Compound; Symmetry; Method; Bulk resistivity times mean free path along the axis where the product is largest [×10⁻¹⁶ Ω m²]
TaRhSi; Pnma, #62; DFT-r2SCAN; 62.2
Ta2TeSe2; P21/m, #11; DFT-r2SCAN; 91.7